DFT results

Hf2Pd2AlSb in I-42d | r2SCAN | mean atomic volume: 20.3 Å^3/atom
Mg5Sn6 in C2/m | r2SCAN | mean atomic volume: 25.0 Å^3/atom
La4BiAs2P in P2/m | r2SCAN+rVV10 | mean atomic volume: 30.6 Å^3/atom
Ti2Co5GaB2 in P4/mbm | r2SCAN | mean atomic volume: 10.4 Å^3/atom
MgAu8In2 in C2/m | r2SCAN | mean atomic volume: 18.2 Å^3/atom
C8H11NO7 in P-1 | r2SCAN+rVV10 | mean atomic volume: 8.2 Å^3/atom
PO2F in P212121 | r2SCAN+rVV10 | mean atomic volume: 12.1 Å^3/atom
Zr2TaRu5Si2 in P4/mbm | r2SCAN | mean atomic volume: 15.4 Å^3/atom